DFT results

r²SCAN gives Ba$_2$Pt$_4$AgGe$_3$ (P$\bar{4}$m2) an electrons per atom (filled shells, Ba 5p) of 6.0, a band centre from the Fermi level (filled shells, Ba 5p) of -13.21 eV, an electrons per atom (filled shells, Pt 5d) of 9.1, a band centre from the Fermi level (filled shells, Pt 5d) of -3.26 eV, an electrons per atom (filled shells, Ag 4d) of 9.8 and a band centre from the Fermi level (filled shells, Ag 4d) of -4.76 eV. r²SCAN+U+rVV10 predicts that Cs$_3$MnCl$_7$ (P4/mbm) has an electrons per atom (filled shells, Cs 5p) of 6.0, a band centre from the valence band top (filled shells, Cs 5p) of -6.22 eV, an electrons per atom (filled shells, Mn 3d) of 5.0, a band centre from the valence band top (filled shells, Mn 3d) of -4.20 eV, an electrons per atom (filled shells, Cl 3p) of 5.5 and a band centre from the valence band top (filled shells, Cl 3p) of -1.62 eV. r²SCAN gives Hf$_2$TiNiRh$_2$Al$_3$ (Amm2) an electrons per atom (filled shells, Hf 5d) of 3.0, a band centre from the Fermi level (filled shells, Hf 5d) of -2.66 eV, an electrons per atom (filled shells, Ti 3d) of 2.8, a band centre from the Fermi level (filled shells, Ti 3d) of -1.97 eV, an electrons per atom (filled shells, Ni 3d) of 8.9 and a band centre from the Fermi level (filled shells, Ni 3d) of -2.28 eV. r²SCAN gives Zr$_2$IrGa$_3$ (Cm) an electrons per atom (filled shells, Ga 4p) of 2.3 and a band centre from the Fermi level (filled shells, Ga 4p) of -3.46 eV. r²SCAN gives Hf$_2$ZrNiPd$_3$As$_4$ (Pm) an electrons per atom (filled shells, Hf 5d) of 3.0, a band centre from the Fermi level (filled shells, Hf 5d) of -3.23 eV, an electrons per atom (filled shells, Zr 4d) of 3.1, a band centre from the Fermi level (filled shells, Zr 4d) of -3.01 eV, an electrons per atom (filled shells, Ni 3d) of 8.9 and a band centre from the Fermi level (filled shells, Ni 3d) of -2.05 eV. r²SCAN+rVV10 gives Na$_7$In$_3$Se$_8$ (P$\bar{1}$) an electrons per atom (filled shells, In 5s) of 1.0, a band centre from the valence band top (filled shells, In 5s) of -5.69 eV, an electrons per atom (filled shells, In 5p) of 1.6, an electrons per atom (filled shells, Se 4p) of 4.9 and a band centre from the valence band top (filled shells, Se 4p) of -1.49 eV. r²SCAN predicts that HoTl$_3$ (Pm$\bar{3}$m) has an electrons per atom (filled shells, Ho 5d) of 2.1, a band centre from the Fermi level (filled shells, Ho 5d) of -2.19 eV, an electrons per atom (filled shells, Tl 6s) of 1.3, a band centre from the Fermi level (filled shells, Tl 6s) of -6.31 eV, an electrons per atom (filled shells, Tl 6p) of 1.8 and a band centre from the Fermi level (filled shells, Tl 6p) of -2.96 eV. r²SCAN predicts that Rb2KAl3F12 (R-3m) has an electrons per atom (filled shells, F 2p) of 5.7 and a band centre from the valence band top (filled shells, F 2p) of -1.69 eV. r²SCAN gives K$_2$InNpO$_6$ (Fm$\bar{3}$m) an electrons per atom (filled shells, Np 6d) of 1.8, a band centre from the valence band top (filled shells, Np 6d) of -3.01 eV, an electrons per atom (filled shells, Np 5f) of 3.5, a band centre from the valence band top (filled shells, Np 5f) of -2.10 eV, an electrons per atom (filled shells, O 2p) of 4.7 and a band centre from the valence band top (filled shells, O 2p) of -1.86 eV. r²SCAN gives Hf$_2$Cu$_7$ (C2/m) an electrons per atom (filled shells, Hf 5d) of 3.3, a band centre from the Fermi level (filled shells, Hf 5d) of -2.60 eV, an electrons per atom (filled shells, Cu 3d) of 9.7 and a band centre from the Fermi level (filled shells, Cu 3d) of -3.41 eV. r²SCAN gives K$_2$MoO$_3$S (C2/m) an electrons per atom (filled shells, S 3p) of 4.8 and a band centre from the valence band top (filled shells, S 3p) of -1.00 eV. r²SCAN gives Sc$_3$IrGa$_3$Si$_2$ (P$\bar{6}$2m) an electrons per atom (filled shells, Ga 4p) of 2.3, a band centre from the Fermi level (filled shells, Ga 4p) of -4.29 eV, an electrons per atom (filled shells, Si 3p) of 3.1 and a band centre from the Fermi level (filled shells, Si 3p) of -3.57 eV.